PBE0-D3(BJ)/SMD//B3LYP-D4 run on Ge-Si bond breaking by NH2O⁻(aq) in SiGe modeled as a GeH(SiH3)2-SiH3 cluster, reactants plus 3 explicit H2O, etchant conc. 1 M, direct non-adduct route (remark: this method missed its lab check) finished: free energy of the pre-reaction complex with respect to the isolated reactants at 25 °C = 32.7 kJ mol⁻¹, Gibbs free energy change from the separated reactants to the bond-cleaved intermediate bearing a new group on the central atom at 25 °C = 124.2 kJ mol⁻¹, G(TS2) − G(separated reactants) for the Ge–O bond-forming and H-transfer step at 25 °C = 142.2 kJ mol⁻¹, G_rel of the product complex (25 °C, reference: infinitely separated reactants) = 59.3 kJ mol⁻¹
ωB97M-V/C-PCM//B3LYP-D4 run on the aqueous oxidation of the Si-Ge bond of SiH(GeH3)2-GeH3 (a cluster model of SiGe) by ClO⁻, 3 further explicit waters, etchant at 1 mol/L, multistep oxidation (remark: this method missed its lab check) finished: free energy of the pre-reaction complex with respect to the isolated reactants at 25 °C = 41.3 kJ mol⁻¹, ΔG‡(TS1) vs. separated reactants (Si–O formation, 25 °C) = 41.0 kJ mol⁻¹, ΔG_IM relative to the sum of the isolated reactants (adduct intermediate, T = 25 °C) = 38.0 kJ mol⁻¹, ΔG(TS2) relative to separated reactants at 25 °C, Ge–O forms, Si–Ge breaks and O–Cl breaks = 58.8 kJ mol⁻¹, G_rel of the product complex (25 °C, reference: infinitely separated reactants) = -361.4 kJ mol⁻¹
PBE0-D3(BJ)/SMD//B3LYP-D4 run on B–O bond cleavage in B(OH)2-OSi(OH)3 (a borosilicate glass cluster model) by HF2⁻ in aqueous solution, associative pathway, 6 additional explicit waters, etchant concentration 1 mol/L (remark: this method missed its lab check) finished: free energy of the pre-reaction complex with respect to the isolated reactants at 25 °C = -2.3 kJ mol⁻¹, ΔG‡(TS1) vs. separated reactants (B–F formation, 25 °C) = 32.6 kJ mol⁻¹, Gibbs energy change from the separated reactants to the first intermediate (adduct) at 25 °C = 2.0 kJ mol⁻¹, second-intermediate free energy referenced to the free reactants (adduct, 25 °C) = 18.9 kJ mol⁻¹, G(TS3, B-O breaking) − ΣG(isolated reactants) at 25 °C = 30.7 kJ mol⁻¹, G_rel of the product complex (25 °C, reference: infinitely separated reactants) = 8.6 kJ mol⁻¹
ωB97M-V/SMD//B3LYP-D4 run on breaking of the Ga-N bond in a cluster model of GaN, Ga(OH)F(H2O)-NHGa(OH)2(H2O), on reaction with F⁻ in the aqueous phase, 3 additional explicit waters, etchant concentration 1 mol/L, via initial coordination of the entering group to the metal (remark: this method missed its lab check; includes the metal's uptake of water; the metal may hold too few waters; forms with a further bridge, which can be much lower, were left out) finished: free energy of the pre-reaction complex with respect to the isolated reactants at 25 °C = 9.2 kJ mol⁻¹, ΔG‡(TS1) vs. separated reactants (Ga–F formation, 25 °C) = 19.7 kJ mol⁻¹, intermediate free energy referenced to the free reactants (bond not yet broken, entering group other than water bonded to the metal, 25 °C) = -8.6 kJ mol⁻¹, Gibbs energy of the Ga–N cleavage transition state (TS2) at 25 °C measured from the reactants at infinite separation = 43.3 kJ mol⁻¹, G_rel of the product complex (25 °C, reference: infinitely separated reactants) = -26.0 kJ mol⁻¹
PBE0-D3(BJ)/SMD//B3LYP-D4 run on breaking of the Al-N bond in a cluster model of AlN, AlCl2(H2O)-NHAl(OH)2(H2O), on reaction with F⁻ in the aqueous phase, 3 additional explicit waters, etchant concentration 1 mol/L, via initial coordination of the entering group to the metal (remark: this method missed its lab check; includes the metal's uptake of water; the metal may hold too few waters; forms with a further bridge, which can be much lower, were left out) finished: free energy of the pre-reaction complex with respect to the isolated reactants at 25 °C = -15.2 kJ mol⁻¹, G_rel of the 1st TS (Al–F formation with 2-fold H transfer, 25 °C, separated reactants as reference) = 11.4 kJ mol⁻¹, intermediate free energy referenced to the free reactants (bond not yet broken, entering group other than water bonded to the metal, 25 °C) = -37.8 kJ mol⁻¹, Gibbs energy of the Al–N cleavage transition state (TS2) at 25 °C measured from the reactants at infinite separation = 11.9 kJ mol⁻¹, G_rel of the product complex (25 °C, reference: infinitely separated reactants) = -71.2 kJ mol⁻¹
ωB97M-V/C-PCM//B3LYP-D4 run on aqueous-phase F⁻ + SiH3-SiH3 step cleaving the Si-Si bond (cluster representation of silicon), 1 extra explicit H2O, 1 M etchant, associative mechanism (remark: this method missed its lab check; with so few waters the separated reactants lie too high, so the etchant seems too reactive) finished: free energy of the pre-reaction complex with respect to the isolated reactants at 25 °C = 22.6 kJ mol⁻¹, Gibbs energy change from the separated reactants to the first intermediate (adduct) at 25 °C = 14.2 kJ mol⁻¹, Gibbs energy of the 2nd intermediate with respect to the infinitely separated reactants at 25 °C (bond ruptured, new group attached to the centre) = 37.4 kJ mol⁻¹, relative Gibbs energy of IM3 at 25 °C (bond broken, new group bound to the center, separated reactants = 0) = 30.0 kJ mol⁻¹, ΔG_TS4 relative to the sum of the isolated reactants (H transfer, T = 25 °C) = 34.4 kJ mol⁻¹, G_rel of the product complex (25 °C, reference: infinitely separated reactants) = -73.4 kJ mol⁻¹
DLPNO-CCSD(T)/CBS//B3LYP-D4 plus ωB97M-V/SMD solvation run on aqueous cleavage of the Si-B bond of SiH2(OH)-BH3⁻ (a cluster model of boron-doped silicon) by HF2⁻ with NH4⁺, extra explicit H2O: 3, etchant: 1 mol/L, preassociated, pathway: direct, no adduct (remark: this method missed its lab check) finished: free energy of the pre-reaction complex with respect to the isolated reactants at 25 °C = 22.8 kJ mol⁻¹, G_rel of the first TS (H transfer) at 25 °C, referenced to the free reactants = 96.1 kJ mol⁻¹, relative Gibbs energy of the intermediate (bond unbroken, 25 °C, separated reactants = 0) = 40.0 kJ mol⁻¹, G_rel of the product complex (25 °C, reference: infinitely separated reactants) = -98.2 kJ mol⁻¹
ωB97M-V/SMD//B3LYP-D4 run on the aqueous cleavage of the Si-N bond of SiF2-NH in the ring SiF2NH(SiH2NH) (a cluster model of silicon nitride) by H3PO4, 3 further explicit waters, etchant at 1 mol/L, associative path (remark: this method missed its lab check) finished: free energy of the pre-reaction complex with respect to the isolated reactants at 25 °C = 30.3 kJ mol⁻¹, Gibbs energy change from the separated reactants to the first intermediate (adduct) at 25 °C = 25.1 kJ mol⁻¹, Gibbs free energy of TS2 (2 H transfers) relative to the separated reactants at 25 °C = 33.1 kJ mol⁻¹, second-intermediate free energy referenced to the free reactants (adduct, 25 °C) = -58.4 kJ mol⁻¹, G(TS3, H transfer) − G(isolated reactants) at 25 °C = -34.9 kJ mol⁻¹, G_rel of the 3rd intermediate (adduct, T = 25 °C, zero at isolated reactants) = -35.2 kJ mol⁻¹
ωB97M-V/C-PCM//B3LYP-D4 run on Sn-O bond breaking by HF(aq) plus H3O⁺(aq) in SnO2 modeled as a SnF3-OSn(OH)3 cluster, pathway with the new ligand coordinating to the metal first, 3 additional explicit waters, preformed etchant complex at 1 mol/L (remark: this method missed its lab check; includes the metal's uptake of water; the metal may hold too few waters; forms with a further bridge, which can be much lower, were left out) finished: free energy of the pre-reaction complex with respect to the isolated reactants at 25 °C = -172.1 kJ mol⁻¹, ΔG at 25 °C from the separated reactants to the first transition state (Sn–F bond formation with hydrogen transfer) = -125.0 kJ mol⁻¹, intermediate free energy referenced to the free reactants (bond not yet broken, entering group other than water bonded to the metal, 25 °C) = -199.3 kJ mol⁻¹, Gibbs energy of the Sn–O cleavage transition state (TS2) at 25 °C measured from the reactants at infinite separation = -150.2 kJ mol⁻¹
r2SCAN-D4/SMD//B3LYP-D4 run on cleavage of the Ge–Si bond by HF in water for the Ge(SiH3)(OH)2-SiH3 cluster model of SiGe, 1 extra explicit H2O, 1 M etchant, direct path, no adduct (remark: this method missed its lab check) finished: free energy of the pre-reaction complex with respect to the isolated reactants at 25 °C = 11.0 kJ mol⁻¹, ΔG(separated reactants → TS, 25 °C) for concerted Ge–F formation, Ge–Si cleavage and H transfer = 168.5 kJ mol⁻¹, G_rel of the product complex (25 °C, reference: infinitely separated reactants) = -23.7 kJ mol⁻¹
r2SCAN-D4/SMD//B3LYP-D4 run on Ge-Si bond breaking by NH2O⁻(aq) in SiGe modeled as a Ge(OH)3-SiH3 cluster, associative pathway, 3 additional explicit waters, etchant concentration 1 mol/L (remark: this method missed its lab check) finished: free energy of the pre-reaction complex with respect to the isolated reactants at 25 °C = -19.0 kJ mol⁻¹, ΔG‡(TS1) vs. separated reactants (Ge–O formation, 25 °C) = -5.9 kJ mol⁻¹, Gibbs energy change from the separated reactants to the first intermediate (adduct) at 25 °C = -6.5 kJ mol⁻¹, Gibbs energy of the Ge–Si cleavage transition state (TS2) at 25 °C measured from the reactants at infinite separation = 86.9 kJ mol⁻¹, Gibbs energy of the 2nd intermediate with respect to the infinitely separated reactants at 25 °C (bond ruptured, new group attached to the centre) = 75.1 kJ mol⁻¹, G(TS3, H transfer) − G(isolated reactants) at 25 °C = 68.0 kJ mol⁻¹
r2SCAN-D4/SMD//B3LYP-D4 run on Sc-O bond breaking by HF2⁻(aq) in Sc2O3 modeled as a ScF2(H2O)-OSc(OH)2(H2O) cluster, 3 additional explicit waters, etchant concentration 1 mol/L, via initial coordination of the entering group to the metal (remark: this method missed its lab check; includes the metal's uptake of water; the metal may hold too few waters; forms with a further bridge, which can be much lower, were left out) finished: free energy of the pre-reaction complex with respect to the isolated reactants at 25 °C = -96.8 kJ mol⁻¹, ΔG‡(TS1) vs. separated reactants (Sc–F formation, 25 °C) = -68.5 kJ mol⁻¹, relative free energy ΔG of IM1 at 25 °C (bond still intact, new ligand other than water at the metal centre, separated reactants taken as zero) = -125.6 kJ mol⁻¹, Gibbs free energy of TS2 (Sc–F bond formation) relative to the separated reactants at 25 °C = -100.2 kJ mol⁻¹, ΔG(IM2) relative to isolated reactants (bond unbroken, new metal-bound group other than H₂O, T = 25 °C) = -141.1 kJ mol⁻¹, TS3 Gibbs energy vs. free reactants (2 H transfers, 25 °C) = -115.2 kJ mol⁻¹
ωB97M-V/C-PCM//B3LYP-D4 run on H3O⁺-assisted Si–N scission of Si(OSiH3)3-NHSiH3 (SiON cluster model) by H3PO4 in water, associative mechanism, 3 additional explicit waters, preformed etchant complex at 1 mol/L (remark: this method missed its lab check) finished: free energy of the pre-reaction complex with respect to the isolated reactants at 25 °C = 37.4 kJ mol⁻¹, ΔG‡(TS1) vs. separated reactants (Si–O formation, 25 °C) = 37.8 kJ mol⁻¹, ΔG_IM relative to the sum of the isolated reactants (adduct intermediate, T = 25 °C) = 24.8 kJ mol⁻¹, Gibbs energy of the Si–N cleavage transition state (TS2) at 25 °C measured from the reactants at infinite separation = 36.5 kJ mol⁻¹, G_rel of the product complex (25 °C, reference: infinitely separated reactants) = -34.9 kJ mol⁻¹
r2SCAN-D4/SMD//B3LYP-D4 run on the aqueous cleavage of the Si-Ge bond of Si(OH)3-Ge(SiH3)3 (a cluster model of SiGe) by F⁻, 3 further explicit waters, etchant at 1 mol/L, associative path (remark: this method missed its lab check) finished: free energy of the pre-reaction complex with respect to the isolated reactants at 25 °C = 4.7 kJ mol⁻¹, ΔG‡(TS1) vs. separated reactants (Si–F formation, 25 °C) = 36.1 kJ mol⁻¹, Gibbs energy change from the separated reactants to the first intermediate (adduct) at 25 °C = 18.7 kJ mol⁻¹, Gibbs energy of the Si–Ge cleavage transition state (TS2) at 25 °C measured from the reactants at infinite separation = 15.7 kJ mol⁻¹, Gibbs energy of the 2nd intermediate with respect to the infinitely separated reactants at 25 °C (bond ruptured, new group attached to the centre) = -33.2 kJ mol⁻¹, G(TS3, H transfer) − G(isolated reactants) at 25 °C = -16.3 kJ mol⁻¹
LC-ωPBE-D3(BJ)/SMD//B3LYP-D4 run on Si–Si bond-breaking reaction between OH⁻ and Si(OH)3-Si(GeH3)3, a cluster model for SiGe, in water, associative pathway, 3 additional explicit waters, etchant concentration 1 mol/L (remark: this method missed its lab check) finished: free energy of the pre-reaction complex with respect to the isolated reactants at 25 °C = -11.9 kJ mol⁻¹, ΔG at 25 °C from the separated reactants to the first transition state (Si–O bond formation with hydrogen transfer) = 44.1 kJ mol⁻¹, Gibbs energy change from the separated reactants to the first intermediate (adduct) at 25 °C = 12.6 kJ mol⁻¹, Gibbs energy of the 2nd intermediate with respect to the infinitely separated reactants at 25 °C (bond ruptured, new group attached to the centre) = -20.1 kJ mol⁻¹, G(TS3, H transfer) − G(isolated reactants) at 25 °C = -6.2 kJ mol⁻¹, G_rel of the product complex (25 °C, reference: infinitely separated reactants) = -91.2 kJ mol⁻¹
PBE0-D3(BJ)/SMD//B3LYP-D4 run on Ti–N bond-breaking reaction of Ti(OH)3-NHTi(OH)3 (a cluster representing an oxidized titanium nitride surface) with F⁻ in water, 3 additional explicit waters, etchant concentration 1 mol/L, via initial coordination of the entering group to the metal (remark: this method missed its lab check; includes the metal's uptake of water; the metal may hold too few waters; forms with a further bridge, which can be much lower, were left out) finished: free energy of the pre-reaction complex with respect to the isolated reactants at 25 °C = -9.0 kJ mol⁻¹
PBE0-D3(BJ)/SMD//B3LYP-D4 run on aqueous reaction of the OH⁻ ion with Zr(OH)3-NHZr(OH)3 (a model cluster for the oxidised surface of zirconium nitride) that breaks the Zr–N bond, microsolvated by 3 additional H2O, c(etchant) = 1 mol/L, bond hydrolysis (remark: this method missed its lab check; includes the metal's uptake of water; the metal may hold too few waters; forms with a further bridge, which can be much lower, were left out) finished: free energy of the pre-reaction complex with respect to the isolated reactants at 25 °C = -149.2 kJ mol⁻¹, G_rel of the product complex (25 °C, reference: infinitely separated reactants) = -187.7 kJ mol⁻¹
ωB97M-V/C-PCM//B3LYP-D4 run on cleavage of the Ge–Ge bond in Ge(GeH3)(OH)2-GeH3 (Ge cluster model) by HF in aqueous solution, 1 extra explicit H2O, 1 M etchant, direct path, no adduct (remark: this method missed its lab check) finished: free energy of the pre-reaction complex with respect to the isolated reactants at 25 °C = 18.3 kJ mol⁻¹, Gibbs energy change ΔG at 25 °C on going from the separate reactants to the first transition state (in which Ge–F forms, Ge–Ge breaks and H is transferred) = 192.3 kJ mol⁻¹, Gibbs free energy change from the separated reactants to the bond-cleaved intermediate bearing a new group on the central atom at 25 °C = 160.3 kJ mol⁻¹, ΔG(separated reactants → TS2) at 25 °C (H transfer) = 161.0 kJ mol⁻¹, G_rel of the product complex (25 °C, reference: infinitely separated reactants) = -7.2 kJ mol⁻¹
ωB97M-V/SMD//B3LYP-D4 run on Al–O cleavage reaction Al(OH)2(H2O)–OSi(OH)3 + HF + H3O⁺ in water (aluminum silicate cluster model), pathway with the new ligand coordinating to the metal first, 3 additional explicit waters, preformed etchant complex at 1 mol/L (remark: this method missed its lab check; includes the metal's uptake of water; the metal may hold too few waters; forms with a further bridge, which can be much lower, were left out) finished: free energy of the pre-reaction complex with respect to the isolated reactants at 25 °C = -66.5 kJ mol⁻¹, G(TS3, Al-O breaking) − ΣG(isolated reactants) at 25 °C = -36.6 kJ mol⁻¹
ωB97M-V/C-PCM//B3LYP-D4 run on aqueous hydrolytic cleavage of Si-N in SiF2-NH within the SiF2NH(SiH2NH) ring, a model for silicon nitride, microsolvated by 3 additional waters, in pure water, associative channel (remark: this method missed its lab check) finished: free energy of the pre-reaction complex with respect to the isolated reactants at 25 °C = 27.7 kJ mol⁻¹, ΔG‡(TS1) vs. separated reactants (Si–O formation, 25 °C) = 29.1 kJ mol⁻¹, Gibbs energy change from the separated reactants to the first intermediate (adduct) at 25 °C = 28.2 kJ mol⁻¹, Gibbs free energy of TS2 (3 H transfers) relative to the separated reactants at 25 °C = 34.1 kJ mol⁻¹, second-intermediate free energy referenced to the free reactants (adduct, 25 °C) = -70.0 kJ mol⁻¹, G(TS3, Si-N breaking) − ΣG(isolated reactants) at 25 °C = -67.8 kJ mol⁻¹
ωB97M-V/C-PCM//B3LYP-D4 run on the aqueous cleavage of the Si-Si bond of Si(OH)3-Si(SiH3)2GeH3 (a cluster model of SiGe) by HF, 3 further explicit waters, etchant at 1 mol/L, associative path (remark: this method missed its lab check) finished: free energy of the pre-reaction complex with respect to the isolated reactants at 25 °C = 31.8 kJ mol⁻¹, ΔG‡(TS1) vs. separated reactants (Si–F formation, 25 °C) = 61.7 kJ mol⁻¹, Gibbs energy change from the separated reactants to the first intermediate (adduct) at 25 °C = 40.5 kJ mol⁻¹, ΔG_TS2 (Si-Si breaking, T = 25 °C, relative to the free reactants) = 60.2 kJ mol⁻¹, Gibbs energy of the 2nd intermediate with respect to the infinitely separated reactants at 25 °C (bond ruptured, new group attached to the centre) = 43.3 kJ mol⁻¹, G_rel of the product complex (25 °C, reference: infinitely separated reactants) = -93.5 kJ mol⁻¹
LC-ωPBE-D3(BJ)/SMD//B3LYP-D4 run on the aqueous cleavage of the Ge-Ge bond of Ge(OH)3-GeH3 (a cluster model of germanium) by water (helped by H3PO4), 3 further explicit waters, etchant at 1 mol/L, associative path (remark: this method missed its lab check) finished: free energy of the pre-reaction complex with respect to the isolated reactants at 25 °C = 22.7 kJ mol⁻¹, Gibbs energy change from the separated reactants to the first intermediate (adduct) at 25 °C = 52.2 kJ mol⁻¹, G(TS2) − G(separated reactants) for the Ge–O bond-forming and H-transfer step at 25 °C = 104.8 kJ mol⁻¹, second-intermediate free energy referenced to the free reactants (adduct, 25 °C) = 103.3 kJ mol⁻¹, G(TS3, Ge-O breaking) − ΣG(isolated reactants) at 25 °C = 127.5 kJ mol⁻¹, G_rel of the 3rd intermediate (adduct, T = 25 °C, zero at isolated reactants) = 55.7 kJ mol⁻¹
LC-ωPBE-D3(BJ)/SMD//B3LYP-D4 run on the aqueous cleavage of the Hf-N bond of HfF3-NH2 (a cluster model of the oxidised surface of a nitride of Hf) by OH⁻, 3 further explicit waters, etchant at 1 mol/L, hydrolysis (remark: this method missed its lab check; includes the metal's uptake of water; the metal may hold too few waters) finished: free energy of the pre-reaction complex with respect to the isolated reactants at 25 °C = -198.8 kJ mol⁻¹, relative Gibbs free energy of the Hf–N cleavage TS at 25 °C (separated reactants = 0) = -142.5 kJ mol⁻¹, G_rel of the product complex (25 °C, reference: infinitely separated reactants) = -191.4 kJ mol⁻¹
PBE0-D3(BJ)/SMD//B3LYP-D4 run on aqueous oxidation of the Si-H bond of SiH-H on an edge of a ten-atom cage cut from silicon and capped with H, as on a (100) face (a cluster model of silicon) by H2O2 with F⁻, 3 additional explicit water molecules, 1 M preassociated etchant, stepwise oxidation (remark: this method missed its lab check) finished: free energy of the pre-reaction complex with respect to the isolated reactants at 25 °C = 25.8 kJ mol⁻¹, G_rel of the 1st TS (Si–O formation with 2-fold H transfer, 25 °C, separated reactants as reference) = 69.7 kJ mol⁻¹, ΔG_IM relative to the sum of the isolated reactants (adduct intermediate, T = 25 °C) = 70.0 kJ mol⁻¹, free energy of the second transition state (H–O bond forming, Si–H and O–O bonds breaking, hydrogen transfer) with respect to the isolated reactants at 25 °C = 109.0 kJ mol⁻¹, G_rel of the product complex (25 °C, reference: infinitely separated reactants) = -398.2 kJ mol⁻¹
r2SCAN-D4/SMD//B3LYP-D4 run on Si-O bond breaking by OH⁻(aq) in SiO2 modeled as a Si(OH)2F-OSiH3 cluster, associative pathway, 6 additional explicit waters, etchant concentration 1 mol/L (remark: this method missed its lab check) finished: free energy of the pre-reaction complex with respect to the isolated reactants at 25 °C = -35.8 kJ mol⁻¹, ΔG‡(TS1) vs. separated reactants (Si–O formation, 25 °C) = 13.1 kJ mol⁻¹, Gibbs energy change from the separated reactants to the first intermediate (adduct) at 25 °C = 10.0 kJ mol⁻¹, second-intermediate free energy referenced to the free reactants (adduct, 25 °C) = 15.5 kJ mol⁻¹, G_rel of the 3rd intermediate (adduct, T = 25 °C, zero at isolated reactants) = -30.0 kJ mol⁻¹, ΔG(isolated reactants → Si–O cleavage TS4) at 25 °C = 5.0 kJ mol⁻¹
ωB97M-V/SMD//B3LYP-D4 run on breaking of the Si-Ge bond in a cluster model of SiGe, Si(GeH3)(OH)2-GeH3, on reaction with F⁻ in the aqueous phase, no further explicit solvent waters, etchant at 1 M, associative pathway (remark: this method missed its lab check; with so few waters the separated reactants lie too high, so the etchant seems too reactive) finished: free energy of the pre-reaction complex with respect to the isolated reactants at 25 °C = -38.2 kJ mol⁻¹, ΔG‡(TS1) vs. separated reactants (Si–F formation, 25 °C) = -20.7 kJ mol⁻¹, Gibbs energy change from the separated reactants to the first intermediate (adduct) at 25 °C = -57.9 kJ mol⁻¹, Gibbs energy of the 2nd intermediate with respect to the infinitely separated reactants at 25 °C (bond ruptured, new group attached to the centre) = -74.8 kJ mol⁻¹, G(TS3, H transfer) − G(isolated reactants) at 25 °C = -58.1 kJ mol⁻¹, G_rel of the product complex (25 °C, reference: infinitely separated reactants) = -128.8 kJ mol⁻¹
ωB97M-V/SMD//B3LYP-D4 run on aqueous cleavage of the Si-O bond of Si(OH)3-OAs(OH)2 (a cluster model of arsenic-doped oxide) by H3PO4 with H3O⁺, associative mechanism, 3 additional explicit waters, preformed etchant complex at 1 mol/L (remark: this method missed its lab check; a structure keeps a stray imaginary mode) finished: free energy of the pre-reaction complex with respect to the isolated reactants at 25 °C = 13.1 kJ mol⁻¹
LC-ωPBE-D3(BJ)/SMD//B3LYP-D4 run on aqueous cleavage of the Si-P bond of SiH2(OH)-PH2 (a cluster model of phosphorus-doped silicon) by water (helped by H3PO4), associative pathway, 3 additional explicit waters, etchant concentration 1 mol/L (remark: this method missed its lab check) finished: free energy of the pre-reaction complex with respect to the isolated reactants at 25 °C = 17.2 kJ mol⁻¹, Gibbs energy of the first transition state relative to the separated reactants, 2 H transfers, 25 °C = 65.6 kJ mol⁻¹, free energy at 25 °C of the 1st intermediate, before bond scission, taking the separated reactants as zero = 47.4 kJ mol⁻¹, Gibbs free energy of TS2 (Si–O bond formation) relative to the separated reactants at 25 °C = 60.7 kJ mol⁻¹, second-intermediate free energy referenced to the free reactants (adduct, 25 °C) = 32.3 kJ mol⁻¹, G_rel of the product complex (25 °C, reference: infinitely separated reactants) = -42.9 kJ mol⁻¹
ωB97M-V/SMD//B3LYP-D4 run on aqueous cleavage of the B-O bond of [BF3-OH]⁻ by HF with H3O⁺, extra explicit H2O: 3, etchant: 1 mol/L, preassociated, pathway: direct, no adduct (remark: this method missed its lab check) finished: free energy of the pre-reaction complex with respect to the isolated reactants at 25 °C = -5.9 kJ mol⁻¹
r2SCAN-D4/SMD//B3LYP-D4 run on neutral Mo–O bond hydrolysis in MoO2(OH)–OMoO2OH (MoO3 cluster model) in water, hydrolysis in pure water, 6 additional explicit water molecules (remark: this method missed its lab check; includes the metal's uptake of water; the metal may hold too few waters; forms with a further bridge, which can be much lower, were left out) finished: free energy of the pre-reaction complex with respect to the isolated reactants at 25 °C = -36.0 kJ mol⁻¹, relative Gibbs free energy of the Mo–O cleavage TS at 25 °C (separated reactants = 0) = 15.3 kJ mol⁻¹, G_rel of the product complex (25 °C, reference: infinitely separated reactants) = -19.4 kJ mol⁻¹
LC-ωPBE-D3(BJ)/SMD//B3LYP-D4 run on combined HF and H3O⁺ cleavage of the Si-O bond of Si(OH)3-OSi(CH3)3, a cluster model of a silylated oxide or low-k film, in water, associative mechanism, 3 additional explicit waters, preformed etchant complex at 1 mol/L (remark: this method missed its lab check) finished: free energy of the pre-reaction complex with respect to the isolated reactants at 25 °C = 18.7 kJ mol⁻¹, G_rel of the 1st TS (Si–F formation with 3-fold H transfer, 25 °C, separated reactants as reference) = 67.8 kJ mol⁻¹, Gibbs energy change from the separated reactants to the first intermediate (adduct) at 25 °C = 29.2 kJ mol⁻¹, ΔG(separated reactants → TS2) at 25 °C (H transfer) = 42.4 kJ mol⁻¹, second-intermediate free energy referenced to the free reactants (adduct, 25 °C) = 34.0 kJ mol⁻¹, G(TS3, H transfer) − G(isolated reactants) at 25 °C = 39.9 kJ mol⁻¹
ωB97M-V/C-PCM//B3LYP-D4 run on oxidation of the Si-Si bond in the silicon cluster model SiH2F-SiH3 by aqueous H2O2/HF, one-step oxidation mechanism, with 3 additional explicit waters, etchant as a preformed complex at 1 M (remark: this method missed its lab check) finished: free energy of the pre-reaction complex with respect to the isolated reactants at 25 °C = 23.8 kJ mol⁻¹, Gibbs energy of the transition state relative to the separated reactants (3 Si-O bonds form, Si-Si breaks, O-O breaks and 4 H transfers, 25 °C) = 84.6 kJ mol⁻¹, G_rel of the product complex (25 °C, reference: infinitely separated reactants) = -515.6 kJ mol⁻¹